{"formula": "Rb6PbF12", "sg": "R-3", "xc": "r2SCAN", "EFG tensor eigenvalue Vzz for Rb [×10²¹ V/m²]": -4.02, "rubidium electric field gradient (EFG) asymmetry parameter": 0.73, "absolute value of eQV_zz/h at the rubidium nucleus [MHz]": 13.0, "highest NQR transition frequency for Rb [MHz]": 7.03, "EFG tensor eigenvalue Vzz for Pb [×10²¹ V/m²]": 8.09, "lead electric field gradient (EFG) asymmetry parameter": 0.00}